Computed values

| crystal | space group | theory | remark | energy of mixing from Na4Br3I and Ag4Br3I in the Pm-3m structure [meV/atom] |
|---|---|---|---|---|
| Na2Ag2Br3I | P4/mmm | PET-OMAD-S (machine-learned potential) | doubtful: the cell and its end members may not have kept one structure | 24.44 |
| NaAg₃Br₃I | P4/mmm | PBE0 | doubtful: the cell and its end members may not have kept one structure | 7.290 |